hybrid DFT (HSE06) predicts that an iron–boron defect pair (Fe(i)–B(Si)) in silicon (lowest-energy configuration for each charge state) (remark: a charge isn't stable at this strain) has a formation energy relative to the unstrained crystal at -2% biaxial strain in the (001) plane, most stable orientation, defect charge +1, Fermi energy at the valence band edge of -65 meV and a formation energy relative to the unstrained crystal at +2% biaxial strain in the (001) plane, most stable orientation, defect charge +1, Fermi energy at the valence band edge of 297 meV.
hybrid DFT (HSE06) gives a gallium monovacancy (VGa) in gallium(III) phosphide (lowest-energy configuration for each charge state) (remark: it may have changed its form; not checked against measurements) a formation energy relative to the unstrained crystal at -2% biaxial strain in the (001) plane, most stable orientation, defect charge -2, Fermi energy at the valence band edge of -398 meV.